Simulation summary

[scalar-relativistic Hartree-Fock] an isolated pair of neutral Hf and Tl atoms, lowest electronic state found, relative to the separate atoms (remark: not checked against measurements; lacks spin-orbit coupling, which matters here): E_int at R = 2 Å = 6.859 eV, E_int at R = 2.2 Å = 2.947 eV, E_int at R = 2.4 Å = 1.074 eV, E_int at R = 2.6 Å = 0.185 eV